Simulation summary

formula; symmetry; case; functional; remark; static permittivity; lab value
AgMgBO3; P-1; -; PBEsol; -; 9; -
Mg2Cd2Se3S; P1; -; r2SCAN; -; 9; -
AlGa2In2P5; R3m; -; PBEsol; doubtful; 13; -
Au2Br3IK6; C2; -; PBEsol; -; 6; -
AlF6Sc; Fm-3m; -; PBEsol; -; 6; -
LiNbO3-type ZnTiO3; R3c; +1.6% uniaxial strain along [1-100], other dimensions held; PBEsol; -; 39; unstrained ZnTiO3 (ilmenite, R-3): static permittivity = 19 (ceramic, microwave, 10 GHz)
SrAgRhH6; F-43m; -; PBEsol; -; 13; -
K3Na4RbS4; I4mm; -; r2SCAN; -; 8; -
Al2Na2S3Se; C2; -; r2SCAN; -; 7; -
CdSeTe3Zn3; Pmm2; cell parameters taken from MgZn3SeTe3; PBEsol; doubtful; 11; -
CaMgO5Zn3; Imm2; -; r2SCAN; -; 8; -
ordered Hf0.5Zr0.5O2; Pc; (001) in-plane biaxial strain of -1%; PBEsol; -; 23; Hf0.5Zr0.5O2 (alloy, mixed orthorhombic/tetragonal): static permittivity = 61 (298 K, 10 nm ALD film, oxygen-deficient (0.1 s ozone dose), 1 kHz, zero bias, small-signal capacitance)
Be2Cd2S3Se; R3m; -; r2SCAN; -; 9; -
CsLiO6Ta2; Pmm2; -; PBEsol; -; 49; -
GaIn3Se3Te; Pm; -; PBEsol; doubtful: it relaxed to a cell whose proportions differ from the given one's by over 8%; 29; -
MgS3Te2Zn4; Imm2; -; PBEsol; doubtful; 10; -
As2CsKMg2; P4mm; -; PBEsol; doubtful; 12; -
Zn3STe2; Cc; -; PBEsol; doubtful; 11; -
GaAl2As2Sb; I-4m2; -; PBEsol; doubtful; 14; -
La2Hf2O5Se2; I4/mmm; -; r²SCAN+D3(BJ); -; 15; -
GeHfO3; R3m; -; PBEsol; -; 15; -
rock-salt AgCl; -; ε = +1.6% along [111], all other strain components zero; r2SCAN; -; 12; unstrained AgCl (Fm-3m): static permittivity = 11.15 (298 K)
Br3CdCl3KSb; P1; -; PBEsol; -; 11; -
Ca3F8Mg; Immm; cell parameters taken from MgCd3F8; r2SCAN; -; 6; -
Ag2I4Se; I4/m; -; r²SCAN+D3(BJ)-ATM; -; 13; -
F4KSc; P4/mmm; cell parameters taken from ScAgF4; r2SCAN; -; 10; -
AgBeGeLiS4; I-4; -; PBEsol; doubtful; 9; -
Ti3Pt3Ge2Si; P3m1; -; PBEsol; -; 24; -
HfGeO4; I41/a; +2.4% uniaxial strain along [100]; r2SCAN; -; 17; -
ordered Sr0.25Ca0.75S; P4/mmm; uniaxially strained by +1.5% along [110]; r2SCAN; -; 12; -
AlBi2O6Sc; R3; (0001) in-plane biaxial strain of +1.5%; r²SCAN+D3(BJ); -; 43; -
CdZn3SSe3; P3m1; on the lattice of MgZn3SSe3; PBEsol; doubtful; 10; -